{"compound": "tetragonal CuFe₂InSe₄", "space_group": "I-42m", "method": "r2SCAN shifted to the HSE06 gap", "calculated absorption onset energy minus bandgap [eV]": 0.44, "photon energy at which the direct absorption coefficient reaches 10 μm⁻¹ [eV]": 2.62, "linear absorption coefficient (direct transitions, 589 nm) [per μm]": 0.84, "ideal solar conversion efficiency of a 0.5 micron thick PV cell without phonon-assisted absorption [%]": 15.1}
{"compound": "CsSbSiS4", "space_group": "P21/m", "method": "r2SCAN+rVV10", "average volume of cesium atoms by Bader partitioning [Å^3]": 38.5, "average volume of antimony atoms by Bader partitioning [Å^3]": 21.9, "average volume of silicon atoms by Bader partitioning [Å^3]": 5.5, "average volume of sulfur atoms by Bader partitioning [Å^3]": 31.9}
{"compound": "orthorhombic Ta₂O₅", "space_group": "Pbam", "experiment": "Ta2O5 (phase not stated): band gap = 3.9 eV", "method": "r2SCAN+SOC", "r²SCAN bandgap including SOC [eV]": 3.52}
{"compound": "C12H20Ca2CuN6O22", "space_group": "P-1", "method": "HSE06", "calculated lowest direct bandgap [eV]": 3.97}